According to DFT (PBEsol), GaAl3 in Pm-3m has a rise of pressure for each kelvin at fixed volume and 300 K by PBEsol of 5.22 MPa/K.
At the DFT (PBEsol) level, B$_2$CY in Pmma, orthorhombic shows a rise of pressure for each kelvin at fixed volume and 300 K by PBEsol of 3.39 MPa/K.
At the DFT (PBEsol) level, Bf-titanium monoboride shows a rise of pressure for each kelvin at fixed volume and 300 K by PBEsol of 3.69 MPa/K.
According to DFT (PBEsol), PPtSr in P6$_3$/mmc, hexagonal has a rise of pressure for each kelvin at fixed volume and 300 K by PBEsol of 2.68 MPa/K.
At the DFT (PBEsol) level, Bi$_2$NaPb in P4/mmm, tetragonal shows a rise of pressure for each kelvin at fixed volume and 300 K by PBEsol of 3.46 MPa/K and an adiabatic warming under pressure at 300 K by PBEsol of 16.9 K/GPa.
According to DFT (PBEsol), SrTa2S4 in Imm2 has a rise of pressure for each kelvin at fixed volume and 300 K by PBEsol of 1.82 MPa/K.
According to DFT (PBEsol), CuOPTh in P4/nmm, tetragonal has a rise of pressure for each kelvin at fixed volume and 300 K by PBEsol of 4.34 MPa/K and an absolute value of the change of pressure for each kelvin at fixed volume and 300 K by PBEsol of 4.34 MPa/K.
According to DFT (PBEsol), B2 LaMg in Pm-3m, cubic has a rise of pressure for each kelvin at fixed volume and 300 K by PBEsol of 1.40 MPa/K and an adiabatic warming under pressure at 300 K by PBEsol of 8.6 K/GPa.
At the DFT (PBEsol) level, Mo$_3$Nb in Fm-3m, cubic shows a rise of pressure for each kelvin at fixed volume and 300 K by PBEsol of 3.87 MPa/K and an absolute value of the mean linear thermal expansion at 300 K by PBEsol of 5.1 10⁻⁶/K.
According to DFT (PBEsol), CaCuSb in P-62m, hexagonal has a rise of pressure for each kelvin at fixed volume and 300 K by PBEsol of 3.99 MPa/K.
According to DFT (PBEsol), B$_2$Ta$_2$W in P4/mbm, tetragonal has a rise of pressure for each kelvin at fixed volume and 300 K by PBEsol of 4.37 MPa/K and an absolute value of the mean linear thermal expansion at 300 K by PBEsol of 4.8 10⁻⁶/K.
According to DFT (PBEsol), D022 HfAl3 in I4/mmm has a rise of pressure for each kelvin at fixed volume and 300 K by PBEsol of 3.42 MPa/K.
According to DFT (PBEsol), CaN$_2$Nb in R-3m, rhombohedral has a rise of pressure for each kelvin at fixed volume and 300 K by PBEsol of 6.35 MPa/K.
At the DFT (PBEsol) level, MgN$_4$Ti$_3$ in R-3m, rhombohedral shows a rise of pressure for each kelvin at fixed volume and 300 K by PBEsol of 6.28 MPa/K.
At the DFT (PBEsol) level, AlGe$_3$Si$_6$ in I-4m2, tetragonal shows a rise of pressure for each kelvin at fixed volume and 300 K by PBEsol of 0.63 MPa/K.
At the DFT (PBEsol) level, Y3Th2CoC2 in Pmmm shows a rise of pressure for each kelvin at fixed volume and 300 K by PBEsol of 1.50 MPa/K and an absolute value of the change of pressure for each kelvin at fixed volume and 300 K by PBEsol of 1.50 MPa/K.
According to DFT (PBEsol), HfZr in P-6m2, hexagonal has a rise of pressure for each kelvin at fixed volume and 300 K by PBEsol of 2.03 MPa/K and an absolute value of the mean linear thermal expansion at 300 K by PBEsol of 6.4 10⁻⁶/K.
At the DFT (PBEsol) level, AlCaNdO$_4$ in I4mm, tetragonal shows a rise of pressure for each kelvin at fixed volume and 300 K by PBEsol of 5.80 MPa/K.
According to DFT (PBEsol), NaCl-type yttrium arsenide has a rise of pressure for each kelvin at fixed volume and 300 K by PBEsol of 2.38 MPa/K.
At the DFT (PBEsol) level, NaORb in P4/nmm, tetragonal shows a rise of pressure for each kelvin at fixed volume and 300 K by PBEsol of 4.16 MPa/K and an adiabatic warming under pressure at 300 K by PBEsol of 15.4 K/GPa.
According to DFT (PBEsol), Al$_2$LaSi$_2$ in P-3m1, trigonal has a rise of pressure for each kelvin at fixed volume and 300 K by PBEsol of 2.29 MPa/K and an absolute value of the mean linear thermal expansion at 300 K by PBEsol of 9.9 10⁻⁶/K.
At the DFT (PBEsol) level, OZr$_3$ in P-31m, trigonal shows a rise of pressure for each kelvin at fixed volume and 300 K by PBEsol of 3.07 MPa/K and an absolute value of the change of pressure for each kelvin at fixed volume and 300 K by PBEsol of 3.07 MPa/K.
According to DFT (PBEsol), GeLaRhSi in Cmcm, orthorhombic has a rise of pressure for each kelvin at fixed volume and 300 K by PBEsol of 3.16 MPa/K.
At the DFT (PBEsol) level, HoP$_2$Ru$_2$ in I4/mmm, tetragonal shows a rise of pressure for each kelvin at fixed volume and 300 K by PBEsol of 4.48 MPa/K.
At the DFT (PBEsol) level, SrSiF$_6$ (strontium hexafluorosilicate) in R-3m, rhombohedral shows a rise of pressure for each kelvin at fixed volume and 300 K by PBEsol of 4.82 MPa/K.
According to DFT (PBEsol), CsCl-type AlSc has a rise of pressure for each kelvin at fixed volume and 300 K by PBEsol of 3.14 MPa/K and an absolute value of the change of pressure for each kelvin at fixed volume and 300 K by PBEsol of 3.14 MPa/K.
At the DFT (PBEsol) level, BNZr$_2$ in Cmcm, orthorhombic shows a rise of pressure for each kelvin at fixed volume and 300 K by PBEsol of 3.44 MPa/K.
According to DFT (PBEsol), fluorite-type niobium dihydride in Fm-3m, cubic has a rise of pressure for each kelvin at fixed volume and 300 K by PBEsol of 2.60 MPa/K and an absolute value of the mean linear thermal expansion at 300 K by PBEsol of 4.9 10⁻⁶/K.
According to DFT (PBEsol), ThSi (thorium monosilicide) in Pnma, orthorhombic has a rise of pressure for each kelvin at fixed volume and 300 K by PBEsol of 2.39 MPa/K and an absolute value of the change of pressure for each kelvin at fixed volume and 300 K by PBEsol of 2.39 MPa/K.
At the DFT (PBEsol) level, LiZn2 in Cmmm shows a rise of pressure for each kelvin at fixed volume and 300 K by PBEsol of 4.67 MPa/K and a product of the bulk modulus and the squared mean linear expansion at 300 K by PBEsol of 40.9 J/(m³ K²).
According to DFT (PBEsol), ε-TiH2 in I4/mmm has a rise of pressure for each kelvin at fixed volume and 300 K by PBEsol of 2.61 MPa/K.
At the DFT (PBEsol) level, Br$_2$LiPr in P6$_3$/mmc, hexagonal shows a rise of pressure for each kelvin at fixed volume and 300 K by PBEsol of 3.46 MPa/K and an adiabatic warming under pressure at 300 K by PBEsol of 15.1 K/GPa.